Calculated properties

With HSE06, we obtain for neutral Pd on the Mn site (Pd_{Mn}) in GaPd2Mn (space group P4/mmm) (pure-element reservoirs, 32-atom supercell) (remark: doubtful: it includes the strain energy of another functional's geometry) a defect formation energy of -0.25 eV. With WC, we obtain for In2SrP2(11-20) surface (space group R-3m) (film thickness 6.1 Å) a theoretical band gap of 0.00 eV. With PBEsol, we obtain for PtMo5Nb6 (space group Immm) (remark: without LO-TO splitting) a top optical phonon of 252 cm-1. Calculations on a Li substitutional on Pd (Li_{Pd}) (next to 3 Ca and 6 In) in InPdCa (space group P31m) (substitution level 1/9) with HSE06 yield a substitution energy of 1.49 eV. Calculations on a neutral Al vacancy in TiCu3Al2 (space group P63/mmc) (48-atom cell, from the pure elements) with HSE06 (remark: doubtful: it includes the strain energy of another functional's geometry) yield a defect formation energy of 1.53 eV. With DD-RSH-CAM, we obtain for ordered YSc1.5In0.5N3 (space group P4mm) a theoretical widest gap near the Fermi level of 1.363 eV and a theoretical gap between filled and empty levels of 1.363 eV. Calculations on a Ge substitutional on Al (Ge_{Al}) (site 3 of 4) in ordered Ga0.2Al0.8P0.4As0.6 (space group Cm) (substitution level 1/12) with r2SCAN yield a lattice constant a of 13.13 Å, a lattice constant b of 3.974 Å, a lattice constant c of 9.658 Å, a mean distance from the doped site to its 4 nearest neighbours of 2.477 Å and a change in volume per atom of 0.424 %. Calculations on Ni6Co6RuFe (space group Amm2) with PBEsol yield a volume of 10.6 Å³/atom. With MVS, we obtain for a (100) film of Sn4Au3 (roughly 8 angstroms thick, using the ordered phase's crystallographic axes, outermost tin atoms replaced by bismuth) a density of states within about 0.2 eV of the Fermi level of 0.461 states/eV per atom. Calculations on ordered Y2AgIn0.5Ga0.5(11-20) surface (space group R-3m) (film thickness 10.2 Å) with HSE06 (remark: doubtful: it includes the strain energy of another functional's geometry) yield a surface energy of 1.09 J/m2. With r2SCAN, we obtain for Co2PtNi2 (space group I4/mmm) a volume of 11.7 Å³/atom. Calculations on Ir(3 1 1) surface (film thickness 6.9 Å) with v2-sregTM yield a work function of 5.27 eV. Measurements on Ir (Fm-3m) find a work function of 5.3 eV (polycrystal, Richardson value with fitted prefactor, thermionic emission). With r2SCAN+rVV10, we obtain for a substitutional Be dopant (Be_{C}) (site 1 of 2) in graphite (C) (space group P6_3/mmc) (substitution level 1/48) (remark: doubtful: the cell's symmetry or starting geometry may have kept it from a lower structure) a lattice constant a of 2.475 Å, a lattice constant c of 6.690 Å, a mean distance from the doped site to its 3 nearest neighbours of 1.576 Å and a change in volume per atom of 2.536 %. Calculations on a (010) film of HgCdMgS3 (~8 Å slab cut parallel to the {100} planes of the tetragonal parent structure) with PBEsol yield an ionization energy of 5.91 eV. Calculations on Lu substituting for Y (next to 2 Sb, 1 Sn and 3 Te) in Y8SnSb3Te4 (space group R-3m) (12.5% Lu) with r2SCAN yield a lattice constant a of 8.745 Å, a lattice constant c of 21.45 Å, a mean distance from the doped site to its 6 nearest neighbours of 3.067 Å and a change in volume per atom of -0.786 %. Calculations on Al3NiRh2(1 1 0) surface (space group P4/mmm) (film thickness 6.3 Å) with HSE06 yield a work function of 4.78 eV.